First-principles data

Formula, Symmetry, System, Functional, Remark, Result
monoclinic lithium trivanadate, P21/m, "neutral O vacancy (Vac_O) (site 7 of 8), 48-atom supercell", DFT-PBEsol, "doubtful: the moment doesn't fit the electron count, so bands are partly filled on this k-mesh", net spin moment of the cell 1.333 μB; largest spin moment on one atom 0.617 μB
AgNCO, P21/m, "Ge substituting for Ag, 1 in 8", r2SCAN+rVV10, -, net spin moment of the cell 1 μB; largest spin moment on one atom 0.132 μB
La2CrO6, C2/c, "Cl substituting for O (site 3 of 3), 1 in 24", DFT-r2SCAN, -, net spin moment of the cell 1 μB; largest spin moment on one atom 0.810 μB
Cs3H2F, P-3m1, "neutral Li interstitial, 24-atom cell", DFT-HSE06, doubtful, net spin moment of the cell 0.000 μB; largest spin moment on one atom 0.000 μB
monoclinic ordered Ga0.625Al0.375Sb, Cm, "neutral Sb antisite on the Ga site (Sb_Ga) (site 3 of 5), 48-atom supercell", DFT (LDA), -, net spin moment of the cell 0.080 μB; largest spin moment on one atom 0.020 μB
hexagonal GaO3Y, P63cm, "Te on the Ga site (Te_Ga), on 1 of 6 sublattice sites", DFT-PBEsol, doubtful, net spin moment of the cell 0.200 μB; largest spin moment on one atom 0.041 μB
HfTi2Pt4Sb4, I-42m, "Ta substituting for Ti, 1 in 8", r2SCAN+D3(BJ)-ATM, doubtful, net spin moment of the cell 0.000 μB; largest spin moment on one atom 0.000 μB
Y3CuSiSe7, P63, "neutral Y vacancy, 24-atom cell", EV93, "doubtful: the moment doesn't fit the electron count, so bands are partly filled on this k-mesh", net spin moment of the cell 0.749 μB; largest spin moment on one atom 0.223 μB
K2AuAgO4, Pm, "Hg substituting for Ag, 1 in 4", r2SCAN+D3(BJ)-ATM, doubtful: it relaxed to a cell whose proportions differ from the given one's by over 8%, net spin moment of the cell 1 μB; largest spin moment on one atom 0.238 μB
LiCoSO4F, P-1, "Fe substituting for Co (site 1 of 2), 1 in 4", AM05, -, net spin moment of the cell 13 μB; largest spin moment on one atom 3.738 μB
tetragonal Ac2MgO4, I4/mmm, "P on the O site (P_O) (next to 2 Mg), on 1 of 20 sublattice sites", LDA (VWN), -, net spin moment of the cell 1 μB; largest spin moment on one atom 0.387 μB
rhombohedral F6MgMo, R-3, "Ta on the Mo site (Ta_Mo), on 1 of 4 sublattice sites", DFT-HSE06, -, net spin moment of the cell 7 μB; largest spin moment on one atom 2.043 μB
monoclinic BaFO4Ru, C2/m, "Co on the Ru site (Co_Ru), on 1 of 4 sublattice sites", DFT-PBEsol, "doubtful: the moment doesn't fit the electron count, so bands are partly filled on this k-mesh", net spin moment of the cell 2.432 μB; largest spin moment on one atom 0.589 μB
Mg3Cd3Se4Te2, P3m1, "Bi substituting for Te (next to 4 Cd), 1 in 8", TASK, "doubtful: the moment doesn't fit the electron count, so bands are partly filled on this k-mesh", net spin moment of the cell 0.840 μB; largest spin moment on one atom 0.259 μB
LaCuO3, Ama2, "Hf substituting for La, 1 in 6", MGGAC, -, net spin moment of the cell 1 μB; largest spin moment on one atom 0.276 μB
orthorhombic rubidium metaarsenite, Pbcm, "neutral interstitial Li atom (Li_i), 32-atom supercell", DFT-r2SCAN, -, net spin moment of the cell 1 μB; largest spin moment on one atom 0.146 μB
trigonal sodium hexafluorotitanate, P-31m, "neutral F vacancy (V_F), 27-atom supercell", SOGGA, -, net spin moment of the cell 1 μB; largest spin moment on one atom 0.580 μB
perovskite calcium titanate, Pnma, "Sc on the Ca site (Sc_Ca), on 1 of 8 sublattice sites", DD-RSH-CAM, doubtful, net spin moment of the cell 0.500 μB; largest spin moment on one atom 0.058 μB
orthorhombic NNiOSc, Pmmm, "neutral O vacancy (V_O), 32-atom supercell", r2SCAN+rVV10, -, net spin moment of the cell 0.000 μB; largest spin moment on one atom 1.533 μB
tetragonal Al2MgSe4, P-42m, "P on the Se site (P_Se), on 1 of 16 sublattice sites", DFT-PBEsol, -, net spin moment of the cell 1 μB; largest spin moment on one atom 0.391 μB
NiMoF6, R-3, "neutral Cu interstitial, 32-atom cell", AM05, -, net spin moment of the cell 1.001 μB; largest spin moment on one atom 1.791 μB
trigonal CsFeMo2O8, P-3m1, "neutral Mo vacancy (V_Mo), 36-atom supercell", DFT-PBEsol, not the ground state; doubtful, net spin moment of the cell 15 μB
rhombohedral MoS3TeW, R3m, "Bi on the Te site (Bi_Te), on 1 of 4 sublattice sites", rVV10, "doubtful: the moment doesn't fit the electron count, so bands are partly filled on this k-mesh", net spin moment of the cell 0.623 μB; largest spin moment on one atom 0.092 μB
monoclinic Cd2MgO8Zn5, Pm, "neutral Zn vacancy (V_Zn) (site 2 of 5), 32-atom supercell", DFT-PBEsol, "doubtful: the moment doesn't fit the electron count, so bands are partly filled on this k-mesh", net spin moment of the cell 1.709 μB; largest spin moment on one atom 0.285 μB